r2SCAN predicts that neutral antisite palladium on the arsenic sublattice in Pd<sub>5</sub>CdAs (P4/mmm, #123) (28-atom cell, from the pure elements) has a defect formation energy of 3.5 eV.
PBE predicts that the (11-20) face of CoAg (P-6m2, #187) (4.1 Å film) has a net moment of 0.9 μB/atom.
PBEsol gives InGa<sub>2</sub>PSbAs (P1, #1) an energy of mixing from InGa2PAs2 and InGa2PSb2 in the Imm2 structure of 9.851 meV/atom.
rev-vdW-DF2 gives Bi substituting for Se in TaSeTe (R3m) (14.3% Bi) a density of states within about 0.4 eV of the Fermi level of 0.541 states/eV per atom.